DFT results

Task: estimate the PET-OMAD-S+D3(BJ) (machine-learned potential) result for Hf3PtSe8 (P1) (Cm order).
Answer: average volume per atom 22 Å^3/atom